First-principles data

[GGA-PBEsol] cubic In₆Al₂PtO₈ in Fm3̄m: bulk modulus B = 142 GPa
[PET-OMat-S (machine-learned potential)] trigonal Co₂NiCu₃ in P3m1: bulk modulus B = 170 GPa
[PET-OMat-S (machine-learned potential)] hexagonal Ti₃Co₂Au₃ in P6̄2m: bulk modulus B = 156 GPa
[GGA-PBEsol] trigonal SrRhO₆I in P312: bulk modulus B = 102 GPa
[HSE06] tetragonal Ca₂Ir₄InGe₃ in P4̄m2: bulk modulus B = 143 GPa
[SevenNet-l3i5 (machine-learned potential)] orthorhombic Y₆Zn₅Sn in Immm: bulk modulus B = 61 GPa
[MACE-MPA-0 (machine-learned potential)] Pt5PdCu4 in P4/mmm: bulk modulus B = 178 GPa
[HSE06] Sr3Ca5 in Cmmm: bulk modulus B = 15 GPa
[MACE-MPA-0+D3(BJ) (machine-learned potential)] Sr4ZnHg3O8 in R-3m: bulk modulus B = 62 GPa
[GGA-PBEsol] tetragonal CaPt₄Ge₂ in P4₂/mnm: bulk modulus B = 173 GPa
[PET-OMAD-S (machine-learned potential)] monoclinic Sr₃Y₂Pt₄ in C2/m: bulk modulus B = 53 GPa
[MACE-MPA-0 (machine-learned potential)] tetragonal Ru₄FeAl₅ in P4/mmm: bulk modulus B = 156 GPa
[SevenNet-0 (machine-learned potential)] Ba3In2P4 in C2/m: bulk modulus B = 33 GPa
[SevenNet-0 (machine-learned potential)] orthorhombic Zr₂TiCo₆P₆ in Fmmm: bulk modulus B = 160 GPa
[GGA-PBEsol] VCr3Pt12 in Im-3m: bulk modulus B = 268 GPa
[PET-MAD-S 1.6 (machine-learned potential)] Pt4PdAu in P4/mmm: bulk modulus B = 191 GPa